{"formula": "beta-zinc molybdate", "case": "W_Zn, site fraction 1/4", "xc": "PBE0-1/3", "calculated energy gap between occupied and unoccupied states [eV]": 2.160}
{"formula": "PtB (platinum monoboride)", "sg": "R-3m, #166", "xc": "r²SCAN", "mean density of states in a window of roughly ±0.4 eV centred on EF [states/eV per atom]": 0.216}
{"formula": "Ca4Ag2Ga", "sg": "R-3m", "xc": "HISS", "mean density of states in a window of roughly ±0.2 eV centred on EF [states/eV per atom]": 0.447}
{"formula": "MoRu2Al", "case": "(110)-oriented film, about 8 Å thick, with platinum in place of the outermost ruthenium", "xc": "MVS", "workfunction [eV]": 4.69}
{"formula": "In3Al5N6P2", "sg": "P3m1", "case": "neutral Al vacancy (site 1 of 5), 64-atom cell, from the pure elements", "xc": "vdW-DF2", "remark": "doubtful: it includes the strain energy of another functional's geometry", "defect formation energy [eV]": 5.12}
{"formula": "D019 Ni3In", "case": "Sn_In, site fraction 1/6", "xc": "GGA-PBEsol", "unit-cell edge length a [Å]": 5.261, "lattice constant c [Å]": 4.166, "doped-site bond distance d_avg, averaged over the 12 nearest neighbours [Å]": 2.623, "ΔV/V (per-atom volumes) [%]": -0.161}
{"formula": "Cu4In3Sn", "sg": "Pmm2", "case": "Hg substituting for In (site 2 of 3), 1 in 12", "xc": "r²SCAN", "substitution energy E_sub [eV]": 0.49}
{"formula": "CoPtNi2", "sg": "I-4m2, #119", "case": "(100) facet, slab thickness = 9.0 Å", "xc": "rev-vdW-DF2", "mean density of states in a window of roughly ±0.2 eV centred on EF [states/eV per atom]": 1.462, "electron spin polarization in an energy window around EF [%]": -68.23, "largest local spin magnetic moment μ_spin [Bohr magnetons]": 1.979}
{"formula": "chalcopyrite silver indium selenide", "case": "(110) facet, slab thickness = 4.3 Å", "xc": "PET-OMat-S+D3(BJ) (machine-learned potential)", "surface energy per unit area [J/m2]": 0.41}
{"formula": "InAl3AsP3", "sg": "Pmm2", "xc": "GFN1-xTB (tight binding)", "Voigt–Reuss–Hill shear modulus [GPa]": 29.52, "E_Hill [GPa]": 77.38, "E_mix (ref. InAl3As4 and InAl3P4, both Pmm2) [meV per atom]": -18.18, "Poisson's ratio from the Hill-averaged bulk and shear moduli": 0.311, "Vickers hardness predicted by an empirical model [GPa]": 4.457, "polycrystalline longitudinal sound velocity [km/s]": 5.670}
{"formula": "In2BSb3", "sg": "I-4m2, #119", "case": "(100) facet, slab thickness = 8.5 Å", "xc": "HSE", "remark": "doubtful: it includes the strain energy of another functional's geometry", "surface energy per unit area [J/m2]": 0.36}
{"formula": "BaIrNiAs2", "sg": "I-4m2, #119", "case": "(100) facet, slab thickness = 6.0 Å", "xc": "r²SCAN", "workfunction [eV]": 3.41}